First-principles data

## Br5Fr2P in I4mm, tetragonal
DFT-HSE06 results
calculated energy gap: 3.33 eV

## BaMgZrSe4 in P4/nbm
DFT-PBEsol results
calculated energy gap: 2.24 eV

## Ca2PtO4 in Imma
r2SCAN+rVV10 results
E_f: -2.15 eV per atom

## Cd4MgS6Zn in P3m1, trigonal
DFT-PBEsol results
θ_D from the mean sound velocity: 243.7 K